Q: What does ωB97M-V/C-PCM//B3LYP-D4 with no outer waters give for the exchange reaction C₂H₄O₂ + [TeO(OH)₅]⁻ ⇌ H₂O + [TeO(C₂H₃O₂)(OH)₄]⁻ in aq. solution (ligand, in any protonation state: acetate) (remark: not checked against measurements, and ωB97M-V/SMD's mean absolute error on binding constants is 8.1 log units)?
A: The log K value for the reaction at 25 °C is -0.2.

Task: estimate the LC-ωPBE-D3(BJ)/SMD//B3LYP-D4 with no outer waters and a literature proton hydration energy result for the aqueous equilibrium [MoO3Cl]⁻ + Cl⁻ + H2O + H⁺ ⇌ [MoO2Cl2(OH)(H2O)]⁻ (remark: not checked against measurements, and ωB97M-V/SMD's mean absolute error on binding constants is 8.1 log units).
Answer: log K value for the reaction at 25 °C 2.5

Task: estimate the PBE0-D3(BJ)/SMD//B3LYP-D4 with no outer waters result for [TiO(H₂O)₅]^2+ + NH₃ <=> [TiO(NH₃)(H₂O)₄]^2+ + H₂O (aqueous) (remark: not checked against measurements, and ωB97M-V/SMD's mean absolute error on binding constants is 8.1 log units).
Answer: log K value for the reaction at 25 °C 6.0

Q: What does ωB97M-V/SMD//B3LYP-D4 with no outer waters give for the aqueous equilibrium [Ti(OH)4(H2O)2] + C2H5NO2 ⇌ [Ti(C2H4NO2)(OH)3(H2O)] + 2 H2O (ligand, in any protonation state: acetohydroxamate) (remark: not checked against measurements, and ωB97M-V/SMD's mean absolute error on binding constants is 8.1 log units)?
A: The log K value for the reaction at 25 °C is 11.1 and the ΔrG° at 25 °C is -63.3 kJ mol⁻¹.

Q: What does PBE0-D3(BJ)/SMD//B3LYP-D4 with 12 explicit outer waters give for the aqueous equilibrium [TaO(OH)3(H2O)2] + C5H8O2 ⇌ [Ta(C5H7O2)(OH)4] + 2 H2O (ligand, in any protonation state: acetylacetonate) (remark: not checked against measurements, and ωB97M-V/SMD's mean absolute error on binding constants is 1.8 log units)?
A: The log K value for the reaction at 25 °C is 6.9.

Q: What does ωB97M-V/SMD//B3LYP-D4 with 12 explicit outer waters give for the aqueous equilibrium [NbO(OH)4(H2O)]⁻ + C2H5NO2 ⇌ [NbO(C2H4NO2)(OH)3]⁻ + 2 H2O (ligand, in any protonation state: glycinate) (remark: not checked against measurements, and ωB97M-V/SMD's mean absolute error on binding constants is 1.8 log units)?
A: The log K value for the reaction at 25 °C is 2.6 and the ΔrG° at 25 °C is -14.7 kJ mol⁻¹.

Task: estimate the ωB97M-V/SMD//B3LYP-D4 with 12 explicit outer waters result for the addition of H⁺ and CH₃O₃S⁻ to [Hf(OH)₄(H₂O)₂](aq) with loss of H₂O to produce [Hf(CH₃O₃S)(OH)₃(H₂O)₂](aq) (ligand, in any protonation state: methanesulfonate) (remark: not checked against measurements, and ωB97M-V/SMD's mean absolute error on binding constants is 1.8 log units).
Answer: log K value for the reaction at 25 °C 5.8 and ΔrG° at 25 °C -33.3 kJ mol⁻¹

Task: estimate the r²SCAN-D4/SMD//B3LYP-D4 with 12 explicit outer waters result for the reaction of [RuF₂(OH)₂(H₂O)₂] with HF in water to give [RuF₃(OH)(H₂O)₂] and H₂O (remark: not checked against measurements, and ωB97M-V/SMD's mean absolute error on binding constants is 1.8 log units).
Answer: log K value for the reaction at 25 °C -1.4

Q: What does PBE0-D3(BJ)/SMD//B3LYP-D4 with no outer waters give for the aqueous equilibrium [VO2(OH)2]⁻ + H2O2 ⇌ [VO(O2)(OH)2]⁻ + H2O (ligand, in any protonation state: peroxide) (remark: not checked against measurements, and ωB97M-V/SMD's mean absolute error on binding constants is 8.1 log units)?
A: The log K value for the reaction at 25 °C is 4.7.

Task: estimate the ωB97M-V/SMD//B3LYP-D4 with no outer waters result for the aqueous conversion of [WO₂(OH)₂(H₂O)₂] and C₆H₅NO₂ into [WO₂(C₆H₄NO₂)(OH)(H₂O)] with elimination of 2 H₂O (ligand, in any protonation state: picolinate) (remark: not checked against measurements, and ωB97M-V/SMD's mean absolute error on binding constants is 8.1 log units).
Answer: log K value for the reaction at 25 °C 6.2 and ΔrG° at 25 °C -35.2 kJ mol⁻¹

Task: estimate the LC-ωPBE-D3(BJ)/SMD//B3LYP-D4 with no outer waters result for the reaction of [Hf(OH)₄(H₂O)₂] with C₃H₆O₃ in water to give [Hf(C₃H₄O₃)(OH)₂(H₂O)₃] and H₂O (ligand, in any protonation state: L-lactate) (remark: not checked against measurements, and ωB97M-V/SMD's mean absolute error on binding constants is 8.1 log units).
Answer: log K value for the reaction at 25 °C 4.9

Q: What does ωB97M-V/SMD//B3LYP-D4 with no outer waters and a literature proton hydration energy give for the formation of [PtCl(OH)₅]²⁻ from [Pt(OH)₆]²⁻, Cl⁻ and H⁺ in aqueous solution with release of H₂O (remark: not checked against measurements, and ωB97M-V/SMD's mean absolute error on binding constants is 8.1 log units)?
A: The log K value for the reaction at 25 °C is 14.3 and the ΔrG° at 25 °C is -81.8 kJ mol⁻¹.